compound & space group & theory & formation enthalpy [eV/atom] \\
\hline
triclinic ZnSnF$_4$ & P1, triclinic & DFT (r2SCAN) & -2.46 \\
cubic Y$_4$BiSb$_3$ & Pm$\bar{3}$m, cubic & r²SCAN+rVV10 & -1.33 \\
monoclinic C$_{12}$H$_8$N$_4$O$_{14}$Pr$_2$ & C2/c, monoclinic & r²SCAN+rVV10 & -1.14 \\
orthorhombic ordered BaFe$_2$As$_{0.5}$P$_{1.5}$ & Amm2, orthorhombic & DFT (r2SCAN) & -0.78 \\
orthorhombic TlAgUS$_3$ & Cmcm, orthorhombic & r²SCAN+rVV10 & -1.08 \\
Sc3Co2Al & P4/mmm & DFT (r2SCAN) & -0.39 \\
tetragonal ordered V$_3$W$_{0.5}$Mo$_{0.5}$ & P4/mmm, tetragonal & DFT (r2SCAN) & -0.06 \\
orthorhombic NiZn$_2$Al & Pmmn, orthorhombic & DFT (r2SCAN) & -0.26 \\
Sc2MgAl9 & P4/mmm & DFT (r2SCAN) & -0.30 \\
tetragonal Ti$_2$Ni$_2$Al & P4$_2$/mnm, tetragonal & DFT (r2SCAN) & -0.53 \\
monoclinic KVMo$_2$O$_8$ & C2/c, monoclinic & r²SCAN+U & -2.17 \\
triclinic C$_8$H$_{11}$Cl$_2$NPtSe & P$\bar{1}$, triclinic & r²SCAN+rVV10 & -0.18 \\
Mg4Mn5Te3O18 & C2/c & r²SCAN+U & -2.04 \\
YCrCl6 & C2 & r²SCAN+U+rVV10 & -1.99 \\
orthorhombic BaYSn$_3$ & Cmcm, orthorhombic & DFT (r2SCAN) & -0.67 \\
tetragonal ScMgNi & I4mm, tetragonal & DFT (r2SCAN) & -0.23 \\
K5I4Cl & Immm & r²SCAN+rVV10 & -1.79 \\
orthorhombic ordered Sr$_{1.5}$Ca$_{0.5}$MnTiO$_6$ & Cmm2, orthorhombic & r²SCAN+U & -2.98 \\
cubic HfCoRuAl & F$\bar{4}$3m, cubic & DFT (r2SCAN) & -0.68 \\
Mn4FeCo3 & Immm & DFT (r2SCAN) & -0.17 \\
orthorhombic Mn$_2$Ni$_5$Si & Pbam, orthorhombic & DFT (r2SCAN) & -0.35 \\
Eu2AmTaO6 & P21/c & DFT (r2SCAN) & -3.26 \\
tetragonal Ba$_2$PdGa$_4$Ge$_3$ & P$\bar{4}$m2, tetragonal & DFT (r2SCAN) & -0.48 \\
tetragonal ordered ScIn$_{0.2}$Ga$_{0.8}$ & P4/mmm, tetragonal & DFT (r2SCAN) & -0.60 \\
triclinic NaHAt & P$\bar{1}$, triclinic & r²SCAN+rVV10 & -0.79 \\
orthorhombic La$_4$AsP$_2$ & Cmcm, orthorhombic & r²SCAN+rVV10 & -1.54 \\
CsCaAsS4 & P21/m & r²SCAN+rVV10 & -1.20 \\
BaSr3Ni & Pm-3m & DFT (r2SCAN) & 0.05 \\
tetragonal Cs$_2$K$_5$O$_2$Br$_3$ & I4/mmm, tetragonal & r²SCAN+rVV10 & -1.63 \\
hexagonal Dy$_3$FeGaS$_7$ & P6$_3$, hexagonal & DFT (r2SCAN) & -1.76 \\
C20H14S2 & P21/c & r²SCAN+rVV10 & 0.01 \\
orthorhombic Sc$_3$CrC$_4$ & Immm, orthorhombic & DFT (r2SCAN) & -0.55 \\